Calculated properties

[SevenNet-0 (machine-learned potential)] Ta2O5 (I4/mmm): relative energy E_rel (reference: C2/c structure) = 90.87 meV per atom
[MACE-MPA-0+D3(BJ) (machine-learned potential)] R-niobium(V) oxide (C2/m): relative energy E_rel (reference: C2/c structure) = 6.99 meV per atom
[TPSS] alpha-quartz silica (P3_221) (remark: doubtful: it includes the strain energy of another functional's geometry): relative energy E_rel (reference: C2/c structure) = 12.08 meV per atom
[rSCAN] germania (I4_1/amd) (remark: doubtful: it includes the strain energy of another functional's geometry): relative energy E_rel (reference: C2/c structure) = -59.74 meV per atom
[DFT-PBEsol] ilmenite-type MgGeO3 (R-3) (remark: doubtful): relative energy E_rel (reference: C2/c structure) = -15.10 meV per atom
[SevenNet-l3i5 (machine-learned potential)] CoCdO3 (R-3): relative energy E_rel (reference: C2/c structure) = -20.85 meV per atom
[DFT-PBE] ferroelectric lithium tantalate, initial space group Cc: relative energy E_rel (reference: C2/c structure) = -44.53 meV per atom